DFT results

compound, case, theory, remark, Rh 3d5/2 core-level binding energy relative to EF (calibrated against one experimental peak) [eV], XPS chemical shift of Rh 3d5/2 from the substrate component [eV], initial-state part of BE(Rh 3d5/2) − BE(substrate Rh 3d5/2) [eV], final-state term of ΔEB(Rh 3d5/2) relative to the substrate peak [eV]
bare Rh(111) surface, "surface Rh atom (bonded to 9 Rh, and to Ti of the adsorbate; level with the adsorbate-free surface's top heavy atom) beside intact adsorbed Ti(OMe)4, adsorbate coverage of 1.01 per nm²", r2SCAN ΔSCF on r2SCAN+rVV10 geometries, "its lab check passed, but had no case like this", 306.98, -0.24, -0.53, 0.29